First-principles data

SnGe7P16 [Pm]
functional: the Wannier-Mott model (on r²SCAN's masses and permittivity)
exciton binding energy Eb (Wannier–Mott model): 0.044 eV
exciton Bohr radius (Wannier-Mott model): 19.0 Å

CsK2As [Fm-3m]
functional: the Wannier-Mott model (on r²SCAN's masses and permittivity)
exciton binding energy Eb (Wannier–Mott model): 0.051 eV
exciton Bohr radius (Wannier-Mott model): 23.1 Å